{"compound": "α-aluminum(III) oxide", "space_group": "R-3c", "system": "substitutional calcium impurity at the aluminum site complexed with a substitutional nitrogen impurity at the oxygen site (Ca_Al–N_O), charge 0, atom: Al with 5 O at 1.77 to 2.16 Å and 1 N at 1.90 Å, 1.9 Å from the defect", "method": "DFT (r2SCAN)", "ground-state q_Bader(Al) [e]": 2.49, "Bader charge difference Δq of Al (defective minus pristine crystal) [e]": -0.02}
{"compound": "pristine surface of amorphous InGaZnO4", "system": "F atom (in ClF2; bonded to Cl, and to In of the surface) of reacted ClF3 (split into ClF2 (on In and O) and F (on Zn)), coverage 0.86 per nm²", "method": "HSE06 ΔSCF on r2SCAN+rVV10 geometries", "remark": "not checked against measurements; one small patch, and a learned potential made the glass; other products may be lower; less sure, as electrons probably drifted into a level that the hole pulls down", "F 1s chemical shift referenced to gas-phase ClF3, mean of 3 F bonded to Cl [eV]": -2.20}
{"compound": "otherwise H-covered diamond(111)", "system": "reaction NH2* → NH* + H* (decomposition of an adsorbed fragment; the group's H moves to a surface C atom that is two bonds from its site) at two neighbouring top atoms (C-NH2 and bare C), 0.88 nm² cell", "method": "HSE06-D3(BJ)//r2SCAN+rVV10 with a ωB97M-V cluster correction", "remark": "r2SCAN+rVV10 missed its lab check on barriers", "barrier height ΔE‡ [eV]": 1.55, "energy barrier in the reverse direction [eV]": 1.55}
{"compound": "wurtzite GaN", "space_group": "P63mc", "system": "Ca on Ga's site next to P on N's site, net spin 1 μB at charge 0 and 0 μB at charge -1", "method": "hybrid DFT (HSE06)", "remark": "the pair isn't bound at some charges", "ΔQ (0/-1) [amu^½ Å]": 2.24, "max. atomic displacement, 0/-1 [Å]": 0.19}
{"compound": "PdSi", "space_group": "Pnma", "system": "(001) surface, MnP-type structure, axes b < a < c, 18.4 Å slab, with a stepped cut in a cell of 6.56 × 6.56 Å at 116°, for the outermost Si atom", "method": "DFT (r2SCAN)", "partial charge from Bader analysis [e]": 0.21, "shortest Si-Si interatomic distance [Å]": 2.348}
{"compound": "gas-phase ion-pair formation e⁻ + InCl2(iPr-amd) → InCl(iPr-amd)⁺ + Cl⁻ + e⁻", "system": "iPr-amd: N,N'-diisopropylacetamidinato", "method": "B2GP-PLYP-D3(BJ)//ωB97X-D3(BJ)", "remark": "not checked against measurements", "thermodynamic threshold (T = 0 K) [eV]": 6.73}
{"compound": "amorphous In-Ga-Zn oxide (In:Ga:Zn = 1:3:6)", "system": "Zn atom (bonded to 5 O; to 4 O without the defect; 2.75 Å from the defect) at interstitial H (charge -1; as a hydroxyl; nearest metals Zn at 2.6 Å, Zn at 2.6 Å, Zn at 2.6 Å, Ga at 2.7 Å and Zn at 2.7 Å)", "method": "DFT (r2SCAN)", "remark": "such values missed their lab check; a learned potential made the glass; metals trap two of the electrons, and in HSE06 such forms are almost never as stable as charge +1; includes a lasting rearrangement of the glass", "nuclear quadrupole coupling constant C_Q of ⁶⁷Zn [MHz]": 20.9, "quadrupolar asymmetry": 0.59}
{"compound": "sphalerite-type ZnS(110) carrying one H2S per surface Zn atom, one in three dissociated to SH and H", "system": "reaction S-H* + SiH3(NiPr2) → S-SiH3* + HNiPr2 (first ligand exchange), 1.22 nm² cell", "method": "ωB97M-V//r2SCAN+rVV10", "remark": "not checked against measurements; the reference surface relaxed to a lower form", "E_ads before reaction (negative = bound) [eV]": -0.55, "overall reaction energy, from separated reactants to separated products [eV]": 0.50, "reaction energy at the most stable site found, from separated reactants to separated products [eV]": -0.41, "ΔE_rxn from the separated reactants to the adsorbed products, prior to desorption [eV]": -0.76, "product desorption energy [eV]": 1.26}
{"compound": "zinc blende ZnSe", "system": "selenium antisite on the zinc site (Se_Zn), net spin 0 μB at charge 0 and 1 μB at charge -1", "method": "hybrid DFT (HSE06)", "remark": "one vibration describes it poorly; such barriers missed their lab check, and real ones can be far lower", "ΔEb for electron capture, q = 0 (classical, from potential energy curves along the configuration coordinate) [eV]": 0.07}
{"compound": "Sn-O bond scission in SnF3-OSi(OH)3 (Sn silicate cluster model) by H2O2 in water without O-O bond cleavage", "system": "3 further explicit waters, etchant at 1 mol/L, a path on which the metal first binds the new group", "method": "r2SCAN-D4/SMD//B3LYP-D4", "remark": "this method missed its lab check; the change with temperature is unreliable; the metal has fewer neighbors than in many solids, so may react far more easily than its film; the metal may hold too few waters; ωB97M-V's barriers on metals are below measured ones; forms with a further bridge, which can be much lower, were left out", "decadic logarithm of the Eyring–Polanyi rate per bond in s⁻¹ at 80 °C with etchant at 1 mol dm⁻³": 4.5}
{"compound": "Ni(CH3N(CH3)CH2C(CH3)O)(dmap) adsorbed on Al-terminated Ni2Al3(10-11)", "system": "dmap: 1-dimethylamino-2-propoxide", "method": "r2SCAN+rVV10//rev-vdW-DF2", "remark": "the same calculation in rev-vdW-DF2 missed its lab check; a bond is so stretched that an adsorbate may be little more than its pieces", "formation energy with Ni(s), CH4(g), H2O(g), NH3(g) and H2(g) as reference species [eV]": 6.06}
{"compound": "O vacancy near where SiO2 meets the (11-20) face of 4H-SiC", "system": "1.2 Å into the amorphous SiO2 from interface 1, total charge 0, reaction: Si-Si + H2 → Si-H + H-Si", "method": "HISS", "remark": "one path at one site in one model; not checked against measurements", "formation energy of the initial state from the neutral site and gas-phase H2 [eV]": 0.04, "transition-state energy, ETS, with the bare neutral site and H2 in the gas phase as the energy zero [eV]": 1.79, "FS energy referenced to the separated reactants, neutral site and gas-phase H2 [eV]": -0.62}
{"compound": "AlN(10-10) surface with one NH2 bonded to each topmost Al atom and one H to each topmost N atom", "system": "reaction N-AlMeCl* + NH2 → N-AlCl(NH2)* + Me (ligand's substitution by a radical; following N-H* + AlMe2Cl → N-AlMeCl* + CH4; the grafted Al is bonded to one N and one NH2 of the surface), 0.93 nm² cell", "method": "r2SCAN+rVV10", "highest occupied orbital energy E_HOMO of the unreacted slab (vacuum level at zero) [eV]": -5.77, "pre-reaction slab LUMO (vs. vacuum) [eV]": -1.59, "vacuum-aligned highest occupied eigenvalue of the slab in the final state without any gas-phase product [eV]": -5.70, "post-reaction slab LUMO (vs. vacuum, any volatile product removed) [eV]": -1.65}
{"compound": "monoclinic zirconium(IV) oxide", "system": "substitutional molybdenum impurity at the zirconium site (Mo_Zr), charge +1, spin 1/2, about C1 symmetry, nucleus: O with 1 Mo at 2.03 Å and 3 Zr at 2.20 to 2.33 Å, 2.03 Å from the atom with the most spin", "method": "hybrid DFT (HSE06)", "oxygen-17 hyperfine interaction tensor eigenvalue closest to zero [MHz]": 3.25, "principal component of A(¹⁷O) with the second-largest magnitude [MHz]": 6.48, "largest-magnitude principal value of the ¹⁷O hyperfine tensor [MHz]": -6.62, "core spin-polarisation contribution to A_iso(¹⁷O) [MHz]": 0.51}
{"compound": "amorphous In-Ga-Zn oxide (In:Ga:Zn = 2:1:3)", "system": "O atom (of a hydroxyl; neighbours Zn at 2.03 Å (which has 4 O), In at 2.16 Å (5 O), In at 2.41 Å (6 O); H at 1.019 Å; 1.02 Å from the defect) at interstitial H (charge +1; as a hydroxyl; nearest metals Zn at 2.4 Å, Zn at 2.4 Å, In at 2.7 Å, In at 2.8 Å and In at 2.8 Å), 1 eV broadening, energy scale calibrated to ZnO's measured peak", "method": "LAK with a full core hole on r2SCAN geometries", "remark": "such values missed their lab check; a learned potential made the glass", "O K-edge absorption onset at a cross section of 0.25 Mb [eV]": 532.73, "centre of gravity of the oxygen K-edge X-ray absorption spectrum over 528–548 eV [eV]": 539.57, "position of the 1st of 2 absorption peaks at the O K edge [eV]": 535.1, "O K-edge absorption peak energy (2nd of 2 peaks) [eV]": 540.2}
{"compound": "a Si dangling bond (backed by three Si) near the interface of HfSiO4 on Si(001)", "system": "0.5 Å into the Si from interface 2, the lower (001) face of Si against HfSiO4, total charge 0, reaction: Si• + H2 → Si-H + H", "method": "DFT (r2SCAN)", "remark": "one path at one site in one model; an end point may not be fully relaxed; the same calculation in HSE06 missed its lab check", "ΔE(∞), reactants and products each at infinite separation [eV]": 1.20}